First-principles data

We ran rev-vdW-DF2 on the reaction Ru(PhEt)(chd)* → Ru(cyclo[CH2CHCHCHCHCH])(PhEt)* + H* on Ru(10-15) precovered with 5.9 NH per nm² (1.69 nm² cell, PhEt: ethylbenzene, chd: 1,3-cyclohexadiene) (remark: the barrier may be far too high, as the path may not begin at the reactant's lowest pose; the layer rearranges into a higher form than its reference, and a lower one may exist; the search may have missed a lower arrangement of the layer; the barrier may be too low, as DFT didn't follow the whole path) and found that its breaking C-H bond distance at the TS is 1.52 angstrom, its transition-state imaginary-mode wavenumber with immobile slab atoms, sign dropped is 724 cm^-1, its Bader charge on the adsorbate in the transition state (net) is -0.74 e and its ΔZPE‡ (forward) is -0.09 eV.